Computed values

Task: estimate the r2SCAN+rVV10 result for GaAl5Sb2As4 [P-4m2].
Answer: bulk modulus 70 GPa

Q: What does PBEsol give for CsRb₃InHf₂ZrSbO₁₂ [#1]?
A: The bulk modulus is 66 GPa.